Calculated properties

| crystal | space group | system | theory | total magnetic moment per atom [μB per atom] |
|---|---|---|---|---|
| Sr2RuNbO6 | I4/m | -4.5% isotropic strain within the (001) plane | optB88-vdW | 0.09 |
| PtPdNi2 | I4/mmm | - | DFT-PBE | 0.54 |
| MnZn3 | Pm-3m | lattice fixed to that of MnNi3 | DFT-r2SCAN | 0.59 |
| VHfSSe3 | P3m1 | under uniaxial strain of -2% in the [11-20] direction | PBE+D3(BJ) | 0.17 |
| Fe2PtPd | Pmm2 | ferromagnetic (010) sheets with alternating magnetization | DFT-r2SCAN | 0.05 |
| Ba2TiVO6 | P4/mmm | under uniaxial strain of +1% in the [001] direction | DFT-PBEsol | 0.06 |
| RuWO5 | I4mm | - | DFT-r2SCAN | 0.21 |
| EuTl3Sb2As | P63/mmc | - | PBE+U | 1.04 |